First-principles data

r²SCAN run on CuMnCrSe4 (Imma) finished: V/N = 20.1 A^3/atom
r²SCAN run on tetragonal RbFeIrAs2 (I-4m2, no. 119) finished: mean atoms-in-molecules (AIM) basin volume for Rb = 26.3 Å³, mean atoms-in-molecules (AIM) basin volume for Fe = 12.4 Å³, mean atoms-in-molecules (AIM) basin volume for Ir = 22.4 Å³, mean atoms-in-molecules (AIM) basin volume for As = 25.6 Å³